r2SCAN molecular dynamics predicts that one impact of a neutral 25 eV O atom on bare m-HfO2(-111) surface (perpendicular impact on a slab at 0 K, lateral offsets of 0.80 Å from O lying 1.2 Å below the uppermost host atom and 1.59 Å from Hf lying 1.2 Å below it, depth negative above that atom) (remark: one trajectory, not a mean) has a projectile depth at 19.4 fs of 0.67 angstrom, a projectile depth at 23.8 fs of 1.16 angstrom, a projectile depth at 40.4 fs of 2.72 angstrom, a projectile depth at 70.1 fs of 1.60 angstrom, a projectile depth at 105.3 fs of 1.22 angstrom and a projectile depth at 218.6 fs of 1.66 angstrom. r2SCAN molecular dynamics gives one impact of a neutral 25 eV Ar atom on Si(100)-(2×1), with one H on each dimer atom, after adding 5.1 HCl per nm² (normal incidence, aimed 0.1 Å from the highest Si atom, on a line passing 1.65 Å from an Cl 1.1 Å above the top and 0.10 Å from an Si at the top, slab at 0 K, depths below the host's highest atom, negative above it) (remark: one trajectory, not a mean) a projectile depth at 1.2 fs of -4.34 angstrom, a projectile depth at 7.1 fs of -3.69 angstrom, a projectile depth at 13 fs of -3.05 angstrom, a projectile depth at 19 fs of -2.42 angstrom, a projectile depth at 26.9 fs of -1.74 angstrom and a projectile depth at 31.5 fs of -1.48 angstrom.